DFT results

[LDA] (110) tetragonal Ta3Ru2Al surface (space group P4/mmm), slab thickness = 8.4 Å (remark: doubtful: it includes the strain energy of another functional's geometry): specific surface energy = 2.39 J/m^2